When a surface Ti atom (bonded to 5 N, and to S of the adsorbate; level with the adsorbate-free surface's top heavy atom; one of 2 alike) beside reacted SF4 (split into FS (on Ti) and 3 × F (on Ti)) on bare TiN (100) substrate (coverage 0.86 × 10¹⁴ cm⁻²) is calculated with r²SCAN on r²SCAN+rVV10 geometries (remark: other products may be lower), the Ti Bader charge (ground state) is 1.86 e and the q_Bader(Ti) with the core hole (hole charge included) is 1.49 e.

When diffusion of interstitial Ti in NbB2 [P6/mmm] is calculated with DFT (r2SCAN), the QTAIM (Bader) net atomic charge of Ti at the saddle point is 0.81 e, the local magnetic moment on Ti in the transition state is 0 Bohr magnetons, the saddle-point relaxation volume is 22.2 Å³, the shortest Ti-B interatomic distance at the saddle point is 1.98 Å and the shortest Ti-Nb interatomic distance at the saddle point is 2.04 Å.